DFT results

r²SCAN predicts that Ca2Ag5Zn5 in Pmmm has an elastic constant C$_{44}$ of 29.4 GPa, an elastic constant C$_{55}$ of 28.4 GPa and an elastic constant C$_{66}$ of 27.6 GPa.
r²SCAN gives trigonal SrAlGeH in P3m1, trigonal a bulk elastic modulus of 54 GPa.
r²SCAN gives rhombohedral Y$_4$AgZnAl$_2$ intermetallic in R-3m, rhombohedral a 400–700 nm absorption cross section per volume of a sphere in water in the small-particle limit of 15 μm²/μm³ and a 700–1350 nm absorption cross section per volume of a sphere in water in the small-particle limit of 4.6 μm²/μm³.
r2SCAN+U predicts that orthorhombic potassium chromium fluoride KCrF$_4$ in Cmcm, orthorhombic has a cell volume per atom of 14.9 Å3/atom.
HSE gives trigonal cesium silver vanadium chloride CsAgV$_2$Cl$_8$ in P-3, trigonal a calculated electronic band gap of 3.26 eV.
r²SCAN gives tetragonal Sc(SO$_4$)Cl in P4/nmm, tetragonal a cell volume per atom of 15.3 Å3/atom.
r²SCAN predicts that rhombohedral MgIn$_{12}$Ga$_7$ intermetallic in R-3, rhombohedral has an In 5s PDOS at E$_F$ (states/eV/In atom) of 0.099, an In 5p PDOS at E$_F$ (states/eV/In atom) of 0.30, a Ga 4s PDOS at E$_F$ (states/eV/Ga atom) of 0.075 and a Ga 4p PDOS at E$_F$ (states/eV/Ga atom) of 0.35.
r²SCAN predicts that trigonal LaNpO$_2$S in P3m1, trigonal has a minimum neptunium–oxygen bond distance d$_{min}$ of 2.34 Å, a minimum lanthanum–oxygen bond distance d$_{min}$ of 2.41 Å and a minimum neptunium–sulfur bond distance d$_{min}$ of 3.00 Å.
r2SCAN+U gives monoclinic SrAg$_2$MnV$_2$O$_8$ in C2/c, monoclinic a VB effective density of states at room temperature of 1.7e+20 cm^-3, an energy offset ΔE to the next same-spin valence band of 0.00 eV and a splitting between the highest spin-up and highest spin-down valence states of 0.64 eV.
r²SCAN gives monoclinic magnesium scandium zirconium nitride MgSc$_3$Zr$_2$N$_6$ in C2/m, monoclinic a 400–700 nm absorption cross section per volume of a sphere in water in the small-particle limit of 4.0 μm²/μm³ and a 700–1350 nm absorption cross section per volume of a sphere in water in the small-particle limit of 24 μm²/μm³.
r²SCAN gives tetragonal CaLa$_4$Sn$_{15}$ intermetallic in P4/mmm, tetragonal an enthalpy of formation of -0.52 eV per atom.
r2SCAN+U shifted to the HSE06 gap predicts that triclinic Ca$_2$MnAl$_2$Si$_4$BO$_{16}$ in P-1, triclinic has a long-wavelength refractive index of 1.78, a high-frequency dielectric constant of 3.18, a real part of the complex refractive index at 589 nm of 1.71, an optical birefringence (λ → ∞) of 0.192, a birefringence at 589 nm of 0.083 and a direct absorption edge (α = 1 μm⁻¹) of 1.41 eV.